First-principles data

Compound & Space group & Theory & Magnetisation [T] \\
\hline
CsBe2PuF8 & C2 & r2SCAN+U & 0.31 \\